An In atom (bonded to 5 O at 2.09 to 2.20 Å) in amorphous phase of InGaZnO4 (270 K/ps quench) (defect-free, quenched sample 3) was studied in r2SCAN with semicore states (remark: such values missed their lab check, which had only other elements; a learned potential made the glass; the sign means little, as η is near 1), where its quadrupole coupling constant C_Q of ¹¹⁵In equals 238 MHz.